Simulation summary

## hexagonal HfBC [#187]
mBEEF results
remark: doubtful: it includes the strain energy of another functional's geometry
energy of mixing from HfB2 and HfC2 in the P6/mmm structure: 130.1 meV/atom